Q: What does r2SCAN+rVV10 give for Bi3Au [P21/m, No. 11]?
A: The mean Bader effective charge QB of Au is -0.70 e and the mean Bader effective charge QB of Bi is 0.23 e.